DFT results

According to HSE06 ΔSCF on r²SCAN+rVV10 geometries, an O atom (in C12H9Co2O6; bonded to C; one of 3 alike) of reacted dicobalt hexacarbonyl tert-butylacetylene (split into C12H9Co2O6 (on N and Si) and H (on N)) on bare (0001) β-Si3N4 (at a coverage of 0.67/nm²) (remark: not checked against measurements; the surface is metastable, as it has a lower form; other products may be lower; less sure, as electrons probably drifted into a level that the hole pulls down) has a core-level O 1s binding-energy shift (relative to O bonded to C in gaseous CCTBA) of -1.05 eV. At the r²SCAN ΔSCF level, the O atom (of those within 4 Å) whose 1s level changes most at interstitial H (charge -1) in amorphous In-Ga-Zn-O (In:Ga:Zn = 1:2:1) (remark: not checked against measurements; a learned potential made the glass; without the cell's charged background, about 0.2 eV higher per unit of positive charge; most sites include a lasting rearrangement of the glass; most sites probably have a lower form) shows an average O 1s chemical shift for oxygen bonded to 1 In, 1 Ga and 1 Zn (3 sites, relative to the mean oxygen binding energy in the defect-free film) of -0.33 eV. At the HSE06 ΔSCF on r²SCAN geometries level, an O atom (neighbours Zn at 1.90 Å (which has 4 O), In at 2.08 Å (5 O), In at 2.10 Å (6 O)) in amorphous In-Ga-Zn-O (In:Ga:Zn = 3:2:1) (defect-free, melt-quenched sample 6) (remark: not checked against measurements; a learned potential made the glass) shows an O 1s core-level shift (CLS) from the mean O binding energy in the pristine film of -0.93 eV. According to LAK ΔSCF on r²SCAN geometries, an O atom (of a hydroxyl; neighbours In at 2.24 Å (which has 6 O), In at 2.40 Å (6 O), In at 2.47 Å (6 O); H at 0.977 Å; 0.98 Å from the defect) at interstitial H (charge +1; as a hydroxyl; nearest metals In at 2.4 Å, In at 2.6 Å, In at 2.6 Å, In at 2.8 Å and In at 2.9 Å) in indium gallium oxide (amorphous, 3 In per 1 Ga) (remark: a learned potential made the glass; without the cell's charged background, about 0.2 eV higher per unit of positive charge) has an O 1s core-level shift (CLS) from the mean O binding energy in the pristine film of 1.47 eV. According to PBEsol ΔSCF on r²SCAN geometries, an O atom (bonded to 1 Mg at 2.06 Å and 3 Zr at 2.10 to 2.30 Å; bonded to the added Mg; 4.4 Å into the monoclinic ZrO2(010) from the electrode's outer plane) at Mg on Zr's site (3.2 Å into the monoclinic ZrO2(010) from the electrode's outer plane) in a stack of (010)-oriented monoclinic ZrO2 between two (001)-oriented TiN electrodes with O added at an areal density of 5.5 nm⁻² (remark: atoms' shifts narrowly missed their lab check; one small model of the interface; includes a wider rearrangement of the stack) has an EB(O 1s, with defect) − EB(O 1s, same atom without defect) of -0.19 eV, a ΔEB^initial(O 1s) vs. the same atom without the defect of -0.35 eV and a final-state component of the O 1s CLS vs. the same atom in the defect-free cell of 0.16 eV. According to r²SCAN ΔSCF on r²SCAN+rVV10 geometries, an O atom (in C6H15O3Ti; bonded to C and Ti, and to Ga of the surface) of the adsorbed product of the step O-Ti(OiPr)3* + H2O → O-Ti(OH)(OiPr)2* + iPrOH (earlier: Ti(OiPr)4 binds at O-H and loses OiPr as iPrOH) on amorphous InGaZnO4 bearing 6.9 OH groups per square nanometer (at a coverage of 0.86/nm²) (remark: not checked against measurements; one small patch, and a learned potential made the glass; the surface is metastable, as it has a lower form; the product may have lower forms) has an O 1s binding energy shift referenced to the O bonded to C and Ti in gas-phase TTIP of 0.20 eV, an initial-state part of the O 1s shift (relative to O bonded to C and Ti in gaseous Ti(OiPr)4) of 0.95 eV and a final-state (screening) part of the O 1s shift (relative to O bonded to C and Ti in gaseous Ti(OiPr)4) of -0.75 eV. According to r²SCAN ΔSCF, an O atom (neighbours Ga at 1.86 Å (which has 4 O), In at 2.18 Å (5 O), In at 2.41 Å (5 O), In at 2.42 Å (6 O); 2.45 Å from the defect) at interstitial H (charge -1; as H on metal; nearest metals In at 1.9 Å, In at 2.1 Å, Ga at 2.3 Å, Ga at 2.6 Å and In at 2.8 Å) in amorphous In-Ga-Zn oxide (In:Ga:Zn = 10:1:1) (remark: not checked against measurements; a learned potential made the glass; usually not the lowest form at this charge; without the cell's charged background, about 0.2 eV higher per unit of positive charge) has an O 1s core-level shift (CLS) from the mean O binding energy in the pristine film of 0.35 eV. According to r²SCAN ΔSCF, an O atom (neighbours Ga at 1.90 Å (which has 4 O), Ga at 1.91 Å (4 O), Zn at 1.95 Å (4 O), Zn at 2.27 Å (4 O); 1.59 Å from the defect) at an O vacancy (charge +2; the missing O was bonded to 1 In, 1 Ga and 2 Zn; nearest metals Zn at 2.1 Å, Zn at 2.3 Å, Ga at 2.3 Å, In at 2.6 Å and Ga at 2.9 Å) in amorphous In-Ga-Zn oxide (In:Ga:Zn = 1:1:4) (remark: not checked against measurements; a learned potential made the glass; without the cell's charged background, about 0.2 eV higher per unit of positive charge) has an O 1s core-level shift (CLS) from the mean O binding energy in the pristine film of 1.22 eV. At the r²SCAN ΔSCF on HSE06 geometries level, an O atom (bonded to 3 Al at 1.76 to 1.84 Å; 2.2 Å from the defect's centre; 2.8 Å into the amorphous Al2O3 from the interface) at an O vacancy (charge +2; 4.4 Å into the amorphous Al2O3 from the interface) in a stack of Al2O3 (amorphous) on Ga2O3(-201) (β phase) (remark: atoms' shifts narrowly missed their lab check; one small model of the interface; the glass has partly ordered; includes this model's interface dipole) shows a core-level O 1s binding-energy shift relative to the mean line inside the β-Ga2O3 without the defect of 2.66 eV. According to LAK ΔSCF on r²SCAN geometries, an O atom (neighbours Zn at 1.92 Å (which has 4 O), In at 2.04 Å (4 O), In at 2.04 Å (5 O); 2.53 Å from the defect) at interstitial H (charge -1; as H on metal; nearest metals In at 1.9 Å, In at 2.0 Å, In at 2.9 Å, Zn at 3.1 Å and Zn at 3.4 Å) in indium zinc oxide (amorphous, 5 In per 1 Zn) (remark: not checked against measurements; a learned potential made the glass; usually not the lowest form at this charge; without the cell's charged background, about 0.2 eV higher per unit of positive charge) has an O 1s core-level shift (CLS) from the mean O binding energy in the pristine film of -0.52 eV. At the r²SCAN ΔSCF on HSE06 geometries level, an O atom (bonded to 1 H at 0.96 Å, 1 Zn at 2.01 Å and 2 In at 2.21 to 2.46 Å; bonded to the added H; 2.0 Å into the amorphous InGaZnO4 from the interface) at an O vacancy with added H (charge +3; 1.6 Å into the amorphous InGaZnO4 from the interface) in a stack of amorphous Al2O3 on amorphous InGaZnO4 (remark: atoms' shifts narrowly missed their lab check; one small model of the interface; includes a wider rearrangement of the stack; an unsure alignment; atoms move off their sites; the passivant doesn't stay bonded at the defect) shows an EB(O 1s, with defect) − EB(O 1s, same atom without defect) of 3.23 eV. According to LAK ΔSCF on r²SCAN geometries, an O atom (neighbours Ga at 1.86 Å (which has 4 O), Zn at 2.03 Å (4 O), Zn at 2.11 Å (4 O), In at 2.27 Å (6 O)) in amorphous In-Ga-Zn-O (In:Ga:Zn = 1:3:2) (defect-free, melt-quenched sample 8) (remark: not checked against measurements; a learned potential made the glass) has an O 1s core-level shift (CLS) from the mean O binding energy in the pristine film of 0.15 eV.